First-principles data

Sr4Ca2P3At3 (#12); r²SCAN+D3(BJ) (remark: doubtful: it includes the strain energy of another functional's geometry); formation energy per atom -1.68 eV/atom
TiTaNiAu (#99); r²SCAN-L; formation energy per atom -0.30 eV/atom
Sc2NiPd (P4/mmm); HSE06; formation energy per atom -0.77 eV/atom
Zr4SeS (P-6m2); PBEsol; formation energy per atom -1.04 eV/atom
NaLi2Se8S (Imm2); PBEsol+D3(BJ) (remark: doubtful: it includes the strain energy of another functional's geometry); formation energy per atom -0.35 eV/atom
CsLiPtF6 (#149); LDA (remark: doubtful: it includes the strain energy of another functional's geometry); formation energy per atom -2.34 eV/atom
Rb3RhF6 (#148); LDA; formation energy per atom -2.54 eV/atom
Ag2NaTa3O9 (#164); r2SCAN; formation energy per atom -2.43 eV/atom
Sr2AuP (#225); PET-OMat-S (machine-learned potential); formation energy per atom -0.91 eV/atom
Pb3SnTe4 (#12); AM05; formation energy per atom -0.35 eV/atom
PtNiSi (P3m1); AM05; formation energy per atom -0.60 eV/atom
HfZr2S2Se4 (#156); HSE06+D3(BJ); formation energy per atom -1.65 eV/atom